First-principles data

When the solute Pd on the (100) surface of cubic Cu [Fm$\bar{3}$m, no. 225] (surface: vicinal (9 $\bar{1}$ 1), unreconstructed, step direction: [011], terrace width: 11.4 Å, line density: 1 Pd per 7.6 Å of step, site: step edge, substituting Cu) is calculated with PBEsol (remark: converged only to about 0.04 eV), the WF shift vs. the pristine surface is 0.08 eV.

When adsorbed atomic F on the (111) surface of Rh [Fm-3m] (unreconstructed, with the B step (close-packed, with a triangular microfacet), on the vicinal (332) surface with terraces 12.3 Å wide, one F per 8.0 Å of step, with F in the terrace's middle, in an fcc hollow, bonded to 3 Rh of the terrace) is calculated with PBEsol (remark: converged only to about 0.04 eV), the WF shift vs. the pristine surface is 0.20 eV.